Calculations on the (100) surface of Cd5SSe4 in Imm2 (8.7 Å film) with DFT-PBE yield a γ_surf of 0.27 J/m^2.
Calculations on a (100)-oriented surface of Ag1 Pd3 in I4/mmm (5.8 Å film) with PET-OMat-S (machine-learned potential) yield a γ_surf of 1.37 J/m^2.
Calculations on a (11-20)-oriented surface of Ga2 N1 P1 in P3m1 (7.1 Å film) with DFT-PBE yield a γ_surf of 0.30 J/m^2.
Calculations on a (11-20)-oriented surface of ferroelectric LiTaO3 (10.4 Å film) with DFT-PBE yield a γ_surf of 1.12 J/m^2.
With DFT (LDA), we obtain for the (0001) surface of hcp Cu in P63/mmc (4.2 Å film) a γ_surf of 2.22 J/m^2. Measurements on Cu (Fm-3m) find a mean surface energy of 1.65 J/m² (solid-vapor).
Calculations on the (001) surface of cubic Na3SbSe4 in I-43m (7.4 Å film) with MACE-MPA-0 (machine-learned potential) yield a γ_surf of 0.19 J/m^2.
With DFT-PBEsol, we obtain for a (101)-oriented surface of theta-Al2Cu in I4/mcm (3.8 Å film) a γ_surf of 1.35 J/m^2.
With DFT-PBE, we obtain for a (110)-oriented surface of Al1 Sb1 in F-43m (11.0 Å film) a γ_surf of 0.56 J/m^2.
With MACE-MPA-0 (machine-learned potential), we obtain for the (11-20) surface of Zn4SSe2Te in P3m1 (6.0 Å film) a γ_surf of 0.24 J/m^2.
With PET-MAD-S 1.6 (machine-learned potential), we obtain for a (100)-oriented surface of ordered Hf0.6Ti0.4N in C2/m (18.2 Å film) a γ_surf of 2.78 J/m^2.
With DFT-PBE, we obtain for a (110)-oriented surface of CsCl-type MgAu (18.7 Å film) a γ_surf of 0.81 J/m^2.
With DFT (LDA), we obtain for the (110) surface of rock-salt KCl in Fm-3m (11.0 Å film) a γ_surf of 0.39 J/m^2. As measured, KCl (Fm-3m) has a surface energy of 0.11 J/m² (298 K).
Calculations on the (100) surface of orthorhombic NiGe in Pnma (5.3 Å film) with DFT (r2SCAN) (remark: doubtful: it includes the strain energy of another functional's geometry) yield a γ_surf of 1.77 J/m^2.
Calculations on a (100)-oriented surface of Nb1 O4 Ti1 in P-421m (4.8 Å film) with DFT (r2SCAN) (remark: doubtful: it includes the strain energy of another functional's geometry) yield a γ_surf of 1.08 J/m^2.
Calculations on a (110)-oriented surface of As1 Nb1 in I41md (7.3 Å film) with SCAN (remark: doubtful: it includes the strain energy of another functional's geometry) yield a γ_surf of 2.03 J/m^2.
Calculations on a (001)-oriented surface of rutile SnO2 (8.0 Å film) with vdW-DF-cx (remark: doubtful: it includes the strain energy of another functional's geometry) yield a γ_surf of 2.13 J/m^2.
With DFT-PBE, we obtain for a (110)-oriented surface of fluorite-type NiSi2 (7.7 Å film) a γ_surf of 1.08 J/m^2.
Calculations on a (010)-oriented surface of Al2 As5 B1 In2 in Cm (6.0 Å film) with PET-MAD-S 1.6+D3(BJ) (machine-learned potential) yield a γ_surf of 0.83 J/m^2.
Calculations on a (100)-oriented surface of Co1 Ge1 Ru1 Si1 in P21 (9.2 Å film) with DFT (LDA) (remark: doubtful: it includes the strain energy of another functional's geometry) yield a γ_surf of 2.29 J/m^2.
Calculations on the (110) surface of ScAlN2 in P4/mmm (12.9 Å film) with DFT (r2SCAN) yield a γ_surf of 1.11 J/m^2.
Calculations on the (10-10) surface of hcp Ru in P63/mmc (9.3 Å film) with DFT-PBEsol yield a γ_surf of 3.40 J/m^2.
Calculations on a (100)-oriented surface of B2 Fe1 W2 in Immm (11.1 Å film) with WC (remark: doubtful: it includes the strain energy of another functional's geometry) yield a γ_surf of 4.52 J/m^2.
Calculations on a (001)-oriented surface of white tin (Sn) (8.7 Å film) with LDA (VWN) (remark: doubtful: it includes the strain energy of another functional's geometry) yield a γ_surf of 0.70 J/m^2. Experiment gives Sn (I41/amd) a mean surface energy of 0.68 J/m² (solid at melting point).
Calculations on a (100)-oriented surface of La1 O8 V2 Y1 in I-4m2 (3.6 Å film) with PET-MAD-S 1.6 (machine-learned potential) yield a γ_surf of 0.65 J/m^2.
With DFT-PBEsol, we obtain for the (11-20) surface of CaCdZnSb2 in P3m1 (6.8 Å film) a γ_surf of 0.55 J/m^2.
With DFT-PBE, we obtain for a (100)-oriented surface of ordered In0.4Ga0.6As in I-4m2 (6.2 Å film) (remark: doubtful: it includes the strain energy of another functional's geometry) a γ_surf of 0.56 J/m^2.
With PET-OMat-S (machine-learned potential), we obtain for the (11-20) surface of HfTaSi2 in R-3m (3.7 Å film) a γ_surf of 1.72 J/m^2.
With SCAN, we obtain for a (11-20)-oriented surface of rhombohedral GeTe (8.3 Å film) (remark: doubtful: it includes the strain energy of another functional's geometry) a γ_surf of 0.28 J/m^2.
With DFT-PBE, we obtain for a (010)-oriented surface of C1 Hf4 N1 in Cmmm (7.5 Å film) (remark: doubtful: it includes the strain energy of another functional's geometry) a γ_surf of 2.18 J/m^2.
Calculations on a (11-20)-oriented surface of C1 In2 S1 in P3m1 (3.8 Å film) with DFT-PBEsol yield a γ_surf of 0.70 J/m^2.
Calculations on a (010)-oriented surface of Co1 Cu1 Ge1 Si1 in Pmn21 (11.3 Å film) with WC (remark: doubtful: it includes the strain energy of another functional's geometry) yield a γ_surf of 1.86 J/m^2.
With DFT (LDA), we obtain for a (110)-oriented surface of Fe1 Mn1 Ni2 in Pmmm (6.0 Å film) (remark: not the ground state; doubtful: it includes the strain energy of another functional's geometry) a γ_surf of 3.21 J/m^2.